Simulation summary

According to r2SCAN + harmonic transition-state theory, a dangling bond of O3≡Si• type near the Si(001)/SiO$_{2}$ interface (3.1 Å into the amorphous SiO2 from interface 1, total charge +1, reaction: Si-H + H on an anion → bare Si + H2) (remark: one path at one site in one model; the H2 is bound to the site; only H's modes are counted; no tunnelling; the same calculation in HSE06 missed its lab check) has a forward-rate isotope ratio, H over D, at T = 125 °C of 3.8, a forward-rate isotope ratio, H over D, at T = 400 °C of 2.3, a KIE (k$_{H}$/k$_{D}$) of the reverse reaction at 125 °C of 1.8 and a KIE (k$_{H}$/k$_{D}$) of the reverse reaction at 400 °C of 1.7.